DFT results

compound  space group  theory  Pd 4d orbital occupancy per atom  occupied Pd 4d band center relative to the Fermi level [eV]  Ga 4s orbital occupancy per atom  occupied Ga 4s band center relative to the Fermi level [eV]  Ga 4p orbital occupancy per atom  occupied Ga 4p band center relative to the Fermi level [eV]
PdGa2Sn  P21/m  r²SCAN  9.2  -3.87  1.2  -6.12  2.0  -3.97